Simulation summary

Cd2Dy2Ba3As2O5 (space group P4_2/mnm), temperature: 300
functional: Boltzmann equation in PET-OMat, on a structure that the potential relaxed and DFT didn't
mean width of the phonons, as a share of their frequency, at 300 K by the Boltzmann equation in a learned potential: 9.50 %

SnLa2H (space group P4/nmm), spin-orbit: if heavy
functional: Eliashberg theory (on r2SCAN's linear response, with PBEsol's spin-orbit correction)
coherence length without defects in r2SCAN, with any correction for spin-orbit coupling: 355 nm
product of λ and the phonons' mean square energy in r2SCAN, with any correction for spin-orbit coupling: 230 meV²

Te2Se (space group C2), wavelength: 940, thickness: 600, diameter: 5, bias: 1.2, gap: HSE06, bands: hse06
functional: HSE06, with r2SCAN's spin-orbit correction
calculated band gap in the photodiode: 0.73 eV

Bi2BaO6 (space group P-31m), temperature: 300
functional: Boltzmann equation in PET-MAD, on a structure that the potential relaxed and DFT didn't
mean lattice thermal conductivity at 300 K by the Boltzmann equation in a learned potential: 4.30 W/(m K)
lattice thermal conductivity in its best direction at 300 K by the Boltzmann equation in a learned potential: 5.18 W/(m K)
lattice thermal conductivity in its worst direction at 300 K by the Boltzmann equation in a learned potential: 2.54 W/(m K)
ratio of the best direction's lattice thermal conductivity to the worst's at 300 K by the Boltzmann equation in a learned potential: 2.04
mean lattice thermal conductivity with one isotope of each element at 300 K by the Boltzmann equation in a learned potential: 4.31 W/(m K)
mean width of the phonons, as a share of their frequency, at 300 K by the Boltzmann equation in a learned potential: 1.30 %

HgSbO3 (space group P41212)
functional: DFT (r2SCAN)
magnetic moment: 0.00 μB/atom

SrLa2O4 (space group Fd-3m)
functional: hybrid DFT (HSE06)
calculated band gap: 5.16 eV

HfNaS2 (space group P6_3/mmc)
functional: DFT (r2SCAN)
lowest plasma frequency of any direction: 0.99 eV
highest plasma frequency of any direction: 1.56 eV
resistivity times mean free path: 68.0 10⁻¹⁶ Ω m²
resistivity times mean free path, along the best axis: 52.9 10⁻¹⁶ Ω m²
resistivity times mean free path, along the worst axis: 158.6 10⁻¹⁶ Ω m²
root-mean-square Fermi velocity: 2.28 10⁵ m/s

Dy2O2S (space group P-3m1), temperature: 300
functional: hybrid DFT (HSE06)
lattice thermal conductivity along c at 300 K by the Boltzmann equation in HSE06: 10.78 W/(m K)

ZnSr2Sb2 (space group Pm)
functional: r2SCAN+rVV10
magnetic moment: 0.00 μB/atom

ordered ZnHf0.5Ti0.5N2 (space group Pc)
functional: DD-RSH-CAM with spin-orbit coupling
calculated excess of the least direct gap over the band gap by DD-RSH-CAM: 0.00 eV

Ta3TiCu3O11 (space group Cc)
functional: DFT (r2SCAN)
magnetic moment: 0.00 μB/atom

MgBi2O6 (space group Pbcn)
functional: DFT (r2SCAN)
bulk modulus: 137 GPa

YRhTe (space group F-43m), (110) surface
functional: r2SCAN+rVV10
ionization potential: 3.36 eV

Mo2O5 (space group Cmm2)
functional: r2SCAN+U
density: 4.70 g/cm³
energy above competing phases: 71 meV/atom

Au9RhY5 (space group I4mm)
functional: DFT (r2SCAN)
volume: 20.6 Å³/atom

Sn4Y9Se10 (space group Cm)
functional: DFT (r2SCAN)
ratio of the second-greatest to the greatest of the three principal plasma energies: 0.97
share of sunlight that a flat surface absorbs: 61 %
transmittance of daylight through a film 200 nm thick: 1 %
plasmonic quality −ε1/ε2 at 555 nm: 0.00
reflectance at 555 nm: 26 %
contrast of the reflectance between polarisations at 555 nm: 5 points

In4Se (space group I4/m), (121) surface
functional: r2SCAN+rVV10
remark: perhaps lowered by a distortion
surface energy: 0.32 J/m2

BaCeN2 (space group P63/mmc)
functional: hybrid DFT (HSE06)
calculated band gap: 1.51 eV

GaAuMg (210) (space group Pnma)
functional: DFT (r2SCAN)
surface energy: 0.74 J/m2

ReRb3O5 (100) (space group P-42_1m)
functional: DFT (r2SCAN)
surface energy: 0.34 J/m2

Ga4Al6BiSb7As2 (space group P1)
functional: r2SCANh
calculated band gap: 1.58 eV

TbCsO2 (space group P6_3/mmc)
functional: hybrid DFT (HSE06)
remark: 4f levels left out
calculated least direct gap: 4.44 eV

Mg3Ta6O11 (space group P-3m1)
functional: DFT (r2SCAN)
volume: 11.8 Å³/atom

Al4ZnNi (space group P4/mmm)
functional: DFT (r2SCAN)
density: 4.47 g/cm³
energy above competing phases: 89 meV/atom
cohesive energy: 3.60 eV/atom
states at Fermi level: 0.37 per eV per atom